Computed values

r²SCAN run on InGaZnO4 (amorphous), O atom (bonded to 2 In, 1 Ga and 1 Zn; 3.26 Å from the defect) at an O vacancy holding one H (charge +1; as H on metal; the missing O was bonded to 3 In and 1 Ga; nearest metals In at 1.9 Å, In at 2.1 Å, Ga at 2.4 Å, In at 2.4 Å and Ga at 3.3 Å) (remark: such values missed their lab check; a learned potential made the glass; includes a lasting rearrangement of the glass) finished: oxygen-17 quadrupolar coupling C_Q = 1.54 MHz, quadrupolar asymmetry parameter ηQ = 0.75
ωB97X-D3(BJ) run on gaseous SiH3(OAc), name: (acetato)silane finished: Si–H distance (center to ligand) = 1.478 Å, shortest center-to-ligand Si-O distance = 1.696 Å, largest Si–O separation between centre and ligand = 2.773 Å, narrowest H–Si–H angle = 110 deg, largest hydrogen–silicon–hydrogen bond angle = 112 deg, smallest angle between Si–H and Si–O bonds at the same Si atom = 82 deg
HSE06 on r²SCAN+rVV10 geometries run on O-deficient, Ba-doped monoclinic ZrO2 (P21/c), 3.12% of cation sites holding Ba and 1.56% of O sites empty for charge neutrality, coherent with the (001) plane of the polar phase at +2% biaxial strain, in its own most stable orientation, one SQS supercell (Zr31BaO63) (remark: not checked against measurements) finished: calculated band gap (counting any defect levels) = 5.2 eV
a collision-limit estimate on r²SCAN-D4//PBE0-D3(BJ) run on the gas-phase reaction In(NMe2) → In + NMe2 (remark: not checked against measurements; spin-orbit coupling is treated only roughly) finished: log10 of an upper bound on the high-pressure rate constant in s⁻¹ at 200 °C = -8.6, log10 of an upper bound on the high-pressure rate constant in s⁻¹ at 300 °C = -4.3, log10 of an upper bound on the high-pressure rate constant in s⁻¹ at 400 °C = -1.2
DD-PBE0 on HSE06 geometries run on zincblende SiGe, (V_Ge + V_Si) complex, an ordered alloy, charge +1, spin 1/2, about Cs symmetry, nucleus: Si with 4 Ge at 2.40 to 2.41 Å, 3.92 Å from the atom with the most spin (remark: the isotropic part lacks core polarization) finished: isotropic HFCC of ²⁹Si = -22.9 MHz, axial component b of the ²⁹Si hyperfine tensor (A∥ = a + 2b) = -4.14 MHz
B2GP-PLYP-D3(BJ)//ωB97X-D3(BJ) run on gas-phase ion-pair formation e⁻ + InMe2(vinyl) → InMe(vinyl)⁺ + CH3⁻ + e⁻ (remark: not checked against measurements) finished: 0 K thermochemical limit for the reaction = 8.55 eV
HSE06 on r²SCAN geometries run on amorphous gallium zinc oxide with an atomic Ga:Zn ratio of 5:1, O atom (bonded to 3 Ga; 3.62 Å from the defect) at interstitial H (charge -1; as H on metal; nearest metals Ga at 1.6 Å, Ga at 2.5 Å, Ga at 2.8 Å, Ga at 3.0 Å and Ga at 3.3 Å) (remark: such values missed their lab check; a learned potential made the glass; usually not the lowest form at this charge) finished: oxygen-17 quadrupolar coupling C_Q = 4.73 MHz
r²SCAN run on cubic GaAs (F-43m), Ga vacancy at the As-core 30° Shockley partial, Burgers vector 1/6⟨112⟩, line along ⟨110⟩, glide plane (111), core structure: glide set, with its core atoms paired along the line, one defect per 16.0 Å of line finished: distance of the lowest-energy site from the dislocation core centre, charge state -2 = 2.3 Å, Voronoi excess volume, before segregation, of its most favourable core site at charge -2 = 8.0 %
RPBE-D3//r²SCAN+rVV10 run on ZnMe2 adsorbed on Si(100)-(2×1), with one H on each dimer atom, coverage 0.85 per nm², reacted: split into ZnCH3 (on Si) and CH3 (on Si), 1 Zn-C bond opened (remark: not checked against measurements; other products may be lower) finished: E_ads for reactive adsorption from the gas phase (negative if exothermic) = -0.52 eV
ωB97M-V/C-PCM//B3LYP-D4 run on aq. reaction forming Sn(OH)3(NH2) plus Sn(OH)4 from NH3 plus Sn(OH)3(OSn(OH)3), 1 M undissociated species in pure water, implicit solvent only (remark: checked against only a few measurements) finished: reaction Gibbs energy ΔrG at 25 °C = 13.5 kJ mol⁻¹
r²SCAN-D4//ωB97X-D3(BJ) run on gas-phase dissociative electron attachment e⁻ + HiPr-fmd → CH3CHNHCHNCH(CH3)2 + CH3⁻, parent molecule: N,N'-diisopropylformamidine (remark: not checked against measurements) finished: 0 K thermochemical limit for the reaction = 3.19 eV
optB88-vdW//r²SCAN+rVV10 run on amorphous Al2O3 with 7.2 OH per nm², reaction AsH3 → AsH2* + H*, 1.11 nm² cell (remark: r2SCAN+rVV10 missed its lab check on barriers; one patch of a glass that a learned potential made; the slab has a lower form) finished: activation barrier from the adsorbed state = 1.88 eV, apparent barrier (transition state vs. separated reactants) = 1.46 eV
HSE06 run on V_O + S near the interface of a-SiO2 on a-InGaZnO4 (model 2), 0.5 Å deep in a-InGaZnO4, measured from interface 1 (remark: one site in one model; this method missed its lab check) finished: Fermi-contact term A_iso for S-33, atom of highest spin density, q = +3 = 23.2 MHz
transition-state theory on RPBE//r²SCAN+rVV10 run on Ru(0001) with 1.0×10¹⁴ cm⁻² F adsorbed on the terrace, etch step *Ru + *F → RuF(g) (the Ru is an adatom, and takes F from the terrace), A = 1.01 nm² per surface cell (remark: not checked against measurements; its electronic state is in doubt; the products lie above the transition state; the saddle may be that of another motion) finished: base-10 logarithm of the rate constant over the barrier, in s⁻¹, at 25 °C = 11.3, base-10 logarithm of the rate constant over the barrier, in s⁻¹, at 250 °C = 12.0, base-10 logarithm of the rate constant over the barrier, in s⁻¹, at 600 °C = 12.3
HSE06 run on monoclinic HfO2, W_Hf center, spin state with total moment 0 μB for defect charge +2 and 1 μB for defect charge +1 (remark: such values missed their lab check) finished: photoluminescence linewidth at 0 K for recombination of a conduction-band electron with the defect in charge state +2 = 0.55 eV
r²SCAN ΔSCF on r²SCAN+rVV10 geometries run on clean Ge(100)-p(2×2) surface with asymmetric dimers, Si atom (in H8NSi3; bonded to 2 H and N, and to Ge of the surface) of reacted trisilylamine (split into H8NSi3 (on Ge) and H (on Ge)), surface concentration Γ = 0.78 nm⁻² (remark: its lab check passed, but had no case like this; other products may be lower) finished: Si 2p3/2 core ionization energy (relative to the vacuum level of the surface with no adsorbate, calibrated using one experimental peak) = 105.63 eV
rev-vdW-DF2 run on adsorbed layer of atomic oxygen on TiSi2(131) (C54 phase, Si/Ti-terminated, cell axes a < b < c), lateral cell area: 1.11 nm² (remark: not checked against measurements; the surface itself rearranges; lies above a mixture of thinner and denser layers in rev-vdW-DF2) finished: E_form per adsorbate (mean, 13.6 nm⁻², O2(g) reference) = -3.87 eV
transition-state theory on HSE06-D3(BJ)//r²SCAN+rVV10 run on wz-CoO(0001) with 5.7 bridging OH nm⁻², as a model of the native oxide on cobalt, reaction Ru(EtCp)2 → C14H17Ru* + H* (by C-H scission, and then H2O leaves to the gas; Ru(EtCp)2 = bis(ethylcyclopentadienyl)ruthenium) at a full inhibitor layer of acetylacetone (enol) (bound by Hacac + OH* → C5H7O2* + H2O; 2.8 per nm²), less one molecule per cell,, 10 Pa gas pressure, 1.40 nm² cell (remark: not checked against measurements; with estimated vibrations) finished: Arrhenius desorption energy E_des of the gaseous product, T = 250 °C = 0.77 eV, log10 k in s⁻¹ for the product desorption step at 250 °C = 9.7
r²SCAN molecular dynamics run on SiO2 in the α-cristobalite phase with 4.9 Cl atoms per nm² on its (101) facet, recoil ejection of O from the surface, O atom 1.87 Å below the topmost atom, with 2 O-Si bonds to the surface, 11.28 eV recoil along the outward surface normal, 1.63 nm² cell, 0 K, single trajectory finished: force on oxygen directed back towards the surface at 90.35 fs = 0.01 eV/Å, force on oxygen directed back towards the surface at 117.35 fs = 0.00 eV/Å, force on oxygen directed back towards the surface at 141.35 fs = 0.03 eV/Å
PBE0-D3(BJ)//ωB97X-D3(BJ) run on gas-phase dissociative electron attachment e⁻ + PhNMe2 → C7H8N (SMILES C[N]c1ccccc1) + CH3⁻, parent molecule: N,N-dimethylaniline (remark: not checked against measurements) finished: 0 K thermochemical limit for the reaction = 2.97 eV
RPBE//rev-vdW-DF2 run on dissociation of adsorbed Al(C2H5)3 into adsorbed Al(C2H5)2 and C2H5 on the Al-terminated Al3Ti(110) surface (remark: it probably has a faster way to split; no saddle, as the path falls straight to the products; a reactant or product has no intact minimum; further bonds break past the saddle) finished: Ea,app along the proposed path (gas-phase reactant as reference) = 0.16 eV
PBE0-D3(BJ) on r²SCAN+rVV10 geometries run on hydrogenated amorphous silicon nitride (a-SiN:H, 20 at.% H, Si44N62H26 supercell), one HF molecule, lowest-energy site in one cell, centered 2 Å from the nearest atom of the pristine glass, shortest contact H–N 1.57 Å (remark: not checked against measurements; the glass is a bond-switching model; for the intact gas, which may also react with the glass) finished: ΔE_sol (free gas → dissolved state, negative if exothermic) = -0.53 eV
rev-vdW-DF2//r²SCAN+rVV10 run on N2H4 adsorbed on hydroxylated monoclinic ZrO2(-111), with 4.5 bridging OH per nm², coverage 0.75 per nm², intact (remark: not checked against measurements) finished: adsorption energy E_ads (negative = exothermic) = -1.26 eV
PBEsol run on beta-Ga2O3, N_O center, N relaxed away from the threefold O site next to two tetrahedrally coordinated Ga atoms, charge state +1 finished: distance r(N–O) to the nearest O (counting atoms neighbouring N or its initial position) = 1.53 Å, stretching constant k(N–O) for the nearest O among atoms neighboring N or its starting site = 10.0 eV/Å², nitrogen–gallium separation (2 closest Ga atoms neighbouring N or its initial position) = 1.96 Å, N–Ga stretching force constant for the 2 nearest Ga atoms among the neighbors of N and of its initial site = 8.2 eV/Å², interatomic distance from N to its 3rd nearest Ga among the neighbours of N and of its original site = 2.04 Å, N–Ga stretching force constant for the 3rd nearest Ga among the neighbors of N and of its initial site = 5.3 eV/Å²
PBE0-D3(BJ) run on gaseous Rh(C5Me5)(CO)2 finished: shortest Rh-C bond in the coordination sphere of the central atom = 1.849 Å, maximum Rh-C distance between the central atom and its ligands = 2.281 Å, IAO charge on the central Rh = 0.54 e, Bader charge of the central Rh atom = 0.46 e
r²SCAN on r²SCAN+rVV10 geometries run on Si in place of Al paired with C in place of N at the 180° domain wall on (21-30) in wurtzite AlN, an IDB* with a kink every 2½ cells, whose step moves those kinks, charge 0, defect at (0.333, 0.667, 0) and (-0.333, 0.333, 0) of the non-polar parent's cell, one defect per 82 Å² of wall (remark: not checked against measurements) finished: maximum cumulative energy rise as the domain wall passes the defect, easier direction = 1.447 eV, overall energy barrier for the domain wall to pass the defect, harder direction = 1.516 eV, DW migration barrier, defect-free, same wall area = 1.027 eV
HSE06-D3(BJ)//r²SCAN+rVV10 run on otherwise hydrogen-covered 4H-SiC(0001), reaction CH3* → CH2* + H* (decomposition of an adsorbed fragment; the group's H moves to a surface Si atom that is two bonds from its site) at two neighbouring top atoms (Si-CH3 and bare Si), lateral cell area of 0.98 nm² (remark: r2SCAN+rVV10 missed its lab check on barriers) finished: energy barrier = 1.39 eV, reverse barrier height Eb,rev = 0.81 eV
ωB97M-V without VV10//ωB97X-D3(BJ) run on gaseous InH, name: indium monohydride (remark: not checked against measurements) finished: α_iso (static, electronic) = 7.65 Å³
rev-vdW-DF2 run on Ta(CH3O)3N adsorbed on N-terminated ε-TaN(10-11) finished: d(Ta–N) in the adsorbate = 1.94 Å
scalar-relativistic r²SCAN run on free pair of neutral nitrogen and krypton atoms, lowest electronic state found, positive when Kr carries the partial positive charge finished: electric dipole moment at an internuclear distance of 1.5 Å = 3.34 D, electric dipole moment at an internuclear distance of 1.6 Å = 3.38 D, electric dipole moment at an internuclear distance of 1.8 Å = 3.25 D, electric dipole moment at an internuclear distance of 2 Å = 1.15 D, electric dipole moment at an internuclear distance of 2.2 Å = 0.87 D, electric dipole moment at an internuclear distance of 2.4 Å = 0.57 D
PBEsol ΔSCF on r²SCAN+rVV10 geometries run on clean (10-10) surface of AlN, surface Al atom (bonded to 3 N, and to O of the adsorbate; 0.1 Å above the adsorbate-free surface's top heavy atom) beside reacted iPrOH (split into C3H7O (on Al) and H (on N)), surface concentration Γ = 1.08 nm⁻² (remark: its lab check passed, but had no case like this; other products may be lower) finished: EB(Al 2p3/2) − EB(substrate Al 2p3/2) = 0.32 eV
r²SCAN run on the fcc Cu(111) / hcp Ru(0001) junction, listed from the bottom up, coherent, strained by up to 3.5%, close-packed rows parallel (remark: this method missed its lab check; an idealized interface) finished: work of adhesion between bottom Cu and top Ru = 3.72 J m-2